Q: What does WC give for PtAg3 [Pm-3m] (at 2 GPa)?
A: The ⟨vF⟩ is 8.250 10⁵ m/s.

Task: estimate the SG4 result for SnAlSc [I4/mmm, No. 139].
Answer: formation energy from the elements -0.52 eV atom⁻¹

Q: What does r2SCAN+rVV10 give for TiZrHfSe6 [P3m1, No. 156]?
A: The calculated Eg^dir is 0.372 eV.

Q: What does HISS give for YPd2Ga [Fm-3m]?
A: The V/N is 17.9 Å3/atom.

Q: What does DFT-r2SCAN give for TlSbF4 [C2, No. 5]?
A: The average electron effective mass is 1.01 mₑ.

Q: What does PET-OMat-S (machine-learned potential) give for W2Ca3N6 [I4/mmm, No. 139]?
A: The V/N is 13.8 Å3/atom.

Task: estimate the DFT-PBEsol result for PNS [P32].
Answer: lowest zone-center optical phonon frequency (negative if imaginary) 79.04 cm^-1, ⟨ε∞⟩ 6.294, directionally averaged long-wavelength refractive index 2.509 and ne − no 0.038

Q: What does HISS give for SnSbAsO6 [P312, No. 149]?
A: The Debye temperature from elastic constants is 426.7 K.

Task: estimate the r2SCAN+rVV10 result for PbMg2I6 [C2/m, No. 12].
Answer: lowest zone-center optical phonon frequency (negative if imaginary) 26.97 cm^-1

Task: estimate the DFT-PBEsol result for ZrTi2Sr3O9 [P-3m1, No. 164] (+2.4% biaxial strain parallel to (0001), zero out-of-plane strain).
Answer: mean in-plane normal stress in the tension-positive convention 9.015 GPa

Q: What does DFT-r2SCAN give for CuAuTiHf [P4mm, No. 99]?
A: The density of states N(E) averaged over approximately EF ± 0.2 eV is 0.521 states/eV per atom, the ⟨vF⟩ is 4.179 10⁵ m/s, the Drude plasma energy ħω_p averaged over directions is 4.247 eV, the free-carrier plasma energy in the ab plane is 4.585 eV, the Drude plasma frequency for light polarized along c is 3.473 eV and the product of resistivity and electron mean free path, averaged over directions is 13.12 10⁻¹⁶ Ω m².

Task: estimate the revTPSS result for BaScAl [P4/nmm].
Answer: density of states N(E) averaged over approximately EF ± 0.2 eV 0.704 states/eV per atom

Task: estimate the DFT-r2SCAN result for RbTlHfF6 [P312].
Answer: lowest zone-center optical phonon frequency (negative if imaginary) -35.61 cm^-1, ⟨ε∞⟩ 2.145, directionally averaged long-wavelength refractive index 1.465 and ne − no -0.080

Task: estimate the DFT-r2SCAN result for LaTeSe2O [P4/nmm, No. 129].
Answer: V/N 24.0 Å3/atom

Task: estimate the DFT-PBEsol result for CuMgF4 [P2_1/c, No. 14] (remark: doubtful).
Answer: average electron effective mass 4.90 mₑ

Task: estimate the DFT-PBEsol result for CdAgCa2 [Fm-3m, No. 225].
Answer: density of states N(E) averaged over approximately EF ± 0.2 eV 0.791 states/eV per atom, ⟨vF⟩ 5.786 10⁵ m/s, polycrystalline shear modulus in the Voigt-Reuss-Hill approximation 17.47 GPa, Hill-averaged Young's modulus 45.61 GPa, C11 53.35 GPa and C12 31.86 GPa